{"formula": "ordered In0.5Ga0.5As", "case": "slab model of the (100) surface, film thickness ca. 12 Å, Miller–Bravais indices {11-20} in the hexagonal parent, Sb substitution at the outermost As positions", "xc": "DFT-PBEsol", "average nearest-neighbor distance [Å]": 2.499, "thickness d from the bottommost to the topmost atom [Å]": 11.62, "distance from a substituent to the closest unsubstituted atom of the slab [Å]": 2.608}
{"formula": "(001) beta-TaNO surface", "case": "d_slab = 10.1 Å", "xc": "DFT (LDA)", "average nearest-neighbor distance [Å]": 1.962, "slab thickness between the outermost nuclei [Å]": 9.816, "separation of the closest pair of atoms [Å]": 1.899}
{"formula": "RbLaCl4 (rubidium lanthanum chloride)", "sg": "No. 166", "case": "(11-20) face, d_slab = 7.6 Å", "xc": "DFT-PBE", "average nearest-neighbor distance [Å]": 2.879, "slab thickness between the outermost nuclei [Å]": 6.723, "separation of the closest pair of atoms [Å]": 2.700}
{"formula": "InBTeF4", "sg": "F-43m", "case": "(110) surface, 13.6 Å film", "xc": "DFT-PBE", "remark": "doubtful: the cells may differ in a second way, such as a distortion that only some of them made, so their differences needn't come from the stated change", "average nearest-neighbor distance [Å]": 1.774, "slab thickness between the outermost nuclei [Å]": 21.67, "separation of the closest pair of atoms [Å]": 1.349}
{"formula": "(010) Al6As2PSb3 surface", "sg": "No. 8", "case": "d_slab = 18.7 Å", "xc": "DFT-PBEsol", "average nearest-neighbor distance [Å]": 2.477, "slab thickness between the outermost nuclei [Å]": 17.64, "separation of the closest pair of atoms [Å]": 2.382}
{"formula": "(010) ordered Mg0.25Cd0.75O surface", "sg": "No. 38", "case": "d_slab = 8.7 Å", "xc": "DFT-PBEsol", "average nearest-neighbor distance [Å]": 2.046, "slab thickness between the outermost nuclei [Å]": 7.284, "separation of the closest pair of atoms [Å]": 1.939}
{"formula": "(110) intermetallic Co2PdNi surface", "sg": "No. 47", "case": "d_slab = 4.2 Å", "xc": "DFT-PBEsol", "average nearest-neighbor distance [Å]": 2.399, "slab thickness between the outermost nuclei [Å]": 2.252, "separation of the closest pair of atoms [Å]": 2.347}
{"formula": "(010) ordered Sn0.5Si0.5O2 surface", "sg": "No. 7", "case": "d_slab = 16.0 Å", "xc": "DFT-PBEsol", "average nearest-neighbor distance [Å]": 1.684, "slab thickness between the outermost nuclei [Å]": 14.00, "separation of the closest pair of atoms [Å]": 1.608}
{"formula": "(110) D03 triiron silicide surface", "case": "d_slab = 5.9 Å", "xc": "DFT-PBE", "average nearest-neighbor distance [Å]": 2.420, "slab thickness between the outermost nuclei [Å]": 4.016, "separation of the closest pair of atoms [Å]": 2.411}
{"formula": "rhombohedral Bi", "sg": "R-3m", "case": "(11-20) surface, 9.1 Å film", "xc": "DFT-PBEsol", "average nearest-neighbor distance [Å]": 3.033, "slab thickness between the outermost nuclei [Å]": 6.548, "separation of the closest pair of atoms [Å]": 3.027}
{"formula": "(11-20) ordered AlP0.5Sb0.5 surface", "sg": "No. 156", "case": "d_slab = 10.2 Å", "xc": "DFT (r2SCAN)", "average nearest-neighbor distance [Å]": 2.420, "slab thickness between the outermost nuclei [Å]": 9.168, "separation of the closest pair of atoms [Å]": 2.302}
{"formula": "(110) chromium tetraboride surface", "sg": "No. 71", "case": "d_slab = 7.3 Å", "xc": "DFT-PBEsol", "remark": "doubtful", "average nearest-neighbor distance [Å]": 1.769, "slab thickness between the outermost nuclei [Å]": 5.554, "separation of the closest pair of atoms [Å]": 1.641}
{"formula": "α-tellurium monoiodide", "case": "2D form, 1 ML", "xc": "PBE+D3(BJ)", "average nearest-neighbor distance [Å]": 2.896, "thickness d from the bottommost to the topmost atom [Å]": 4.654, "unit cell dimension a [Å]": 8.063, "cell parameter along the b axis [Å]": 10.02}
{"formula": "(001) fcc copper surface", "case": "d_slab = 10.7 Å", "xc": "DFT-PBEsol", "average nearest-neighbor distance [Å]": 2.509, "slab thickness between the outermost nuclei [Å]": 8.882, "separation of the closest pair of atoms [Å]": 2.498}
{"formula": "zinc-blende GaP", "sg": "F-43m", "case": "(110) surface, 15.6 Å film", "xc": "DFT-PBE", "average nearest-neighbor distance [Å]": 2.368, "slab thickness between the outermost nuclei [Å]": 14.05, "separation of the closest pair of atoms [Å]": 2.343}
{"formula": "(100) Ga4AlPAs4 surface", "sg": "No. 44", "case": "d_slab = 8.0 Å", "xc": "DFT (r2SCAN)", "average nearest-neighbor distance [Å]": 2.395, "slab thickness between the outermost nuclei [Å]": 6.514, "separation of the closest pair of atoms [Å]": 2.322}
{"formula": "PtPdF8 (platinum palladium fluoride)", "sg": "No. 5", "case": "(100) face, d_slab = 6.7 Å", "xc": "DFT-PBE", "average nearest-neighbor distance [Å]": 1.915, "slab thickness between the outermost nuclei [Å]": 6.213, "separation of the closest pair of atoms [Å]": 1.878}
{"formula": "InScTe3 (indium scandium telluride)", "sg": "No. 8", "case": "2D form, 1 ML", "xc": "PBE+D3(BJ)", "average nearest-neighbor distance [Å]": 2.881, "thickness d from the bottommost to the topmost atom [Å]": 6.951, "unit cell dimension a [Å]": 4.167, "cell parameter along the b axis [Å]": 7.208}
{"formula": "(11-20) calcium digermanide surface", "sg": "No. 164", "case": "d_slab = 10.1 Å", "xc": "DFT-PBE", "average nearest-neighbor distance [Å]": 2.730, "slab thickness between the outermost nuclei [Å]": 8.624, "separation of the closest pair of atoms [Å]": 2.511}
{"formula": "(100) Zn3S2Se surface", "sg": "No. 44", "case": "d_slab = 5.8 Å", "xc": "DFT-PBEsol", "average nearest-neighbor distance [Å]": 2.291, "slab thickness between the outermost nuclei [Å]": 4.285, "separation of the closest pair of atoms [Å]": 2.248}
{"formula": "α′-Ag3In", "sg": "Pm-3m", "case": "(111) surface, 9.8 Å film", "xc": "DFT-PBE", "average nearest-neighbor distance [Å]": 2.967, "slab thickness between the outermost nuclei [Å]": 7.895, "separation of the closest pair of atoms [Å]": 2.958}
{"formula": "(11-20) ordered ZnSe0.5Te0.5 surface", "sg": "No. 156", "case": "d_slab = 4.1 Å", "xc": "DFT-PBEsol", "average nearest-neighbor distance [Å]": 2.418, "slab thickness between the outermost nuclei [Å]": 2.770, "separation of the closest pair of atoms [Å]": 2.366}
{"formula": "InGa5Se3S3", "case": "sheet", "xc": "DFT-PBEsol", "average nearest-neighbor distance [Å]": 2.401, "thickness d from the bottommost to the topmost atom [Å]": 5.001, "unit cell dimension a [Å]": 3.711, "cell parameter along the b axis [Å]": 19.28, "mean bond length at the In site for 4-fold coordination [Å]": 2.525, "mean bond length at the Ga site for 4-fold coordination [Å]": 2.437}
{"formula": "AuCu3Sn4", "sg": "P-3m1", "case": "(10-10) surface, 10.8 Å film", "xc": "DFT-PBEsol", "average nearest-neighbor distance [Å]": 2.577, "slab thickness between the outermost nuclei [Å]": 9.328, "separation of the closest pair of atoms [Å]": 2.461}
{"formula": "ZnAuGe2", "sg": "Pmn21", "case": "(010) surface, 13.0 Å film", "xc": "DFT-PBE", "average nearest-neighbor distance [Å]": 2.645, "slab thickness between the outermost nuclei [Å]": 11.58, "separation of the closest pair of atoms [Å]": 2.592}
{"formula": "(001) rutile magnesium fluoride surface", "case": "d_slab = 10.7 Å", "xc": "DFT-PBEsol", "average nearest-neighbor distance [Å]": 1.940, "slab thickness between the outermost nuclei [Å]": 9.283, "separation of the closest pair of atoms [Å]": 1.883}
{"formula": "LiFeP (lithium iron phosphide)", "sg": "No. 129", "case": "(100) face, d_slab = 9.1 Å", "xc": "DFT-PBEsol", "remark": "doubtful", "average nearest-neighbor distance [Å]": 2.303, "slab thickness between the outermost nuclei [Å]": 7.311, "separation of the closest pair of atoms [Å]": 2.121}
{"formula": "NbSeSBr2", "sg": "C2/m", "case": "sheet, 1 layer", "xc": "r²SCAN+D3(BJ)", "average nearest-neighbor distance [Å]": 2.460, "thickness d from the bottommost to the topmost atom [Å]": 4.052, "unit cell dimension a [Å]": 6.666, "cell parameter along the b axis [Å]": 11.53}
{"formula": "ordered W0.5Mo0.5Se2", "sg": "No. 51", "case": "2D form, 4L", "xc": "PBE+D3(BJ)", "average nearest-neighbor distance [Å]": 2.530, "thickness d from the bottommost to the topmost atom [Å]": 22.55, "mean interlayer distance [Å]": 6.396}
{"formula": "WSSe", "sg": "No. 6", "case": "2D form, 3L", "xc": "PBE+D3(BJ)", "average nearest-neighbor distance [Å]": 2.451, "thickness d from the bottommost to the topmost atom [Å]": 15.78, "mean interlayer distance [Å]": 6.259}
{"formula": "aluminum arsenide", "case": "slab model of the (001) surface, approximately 8 Å thick, with Ga on the outermost Al sites", "xc": "DFT-PBEsol", "average nearest-neighbor distance [Å]": 2.612, "thickness d from the bottommost to the topmost atom [Å]": 5.348, "distance from a substituent to the closest unsubstituted atom of the slab [Å]": 2.594}
{"formula": "(100) stannic oxide surface", "sg": "No. 87", "case": "d_slab = 5.4 Å", "xc": "DFT-PBE", "average nearest-neighbor distance [Å]": 2.053, "slab thickness between the outermost nuclei [Å]": 4.867, "separation of the closest pair of atoms [Å]": 2.027}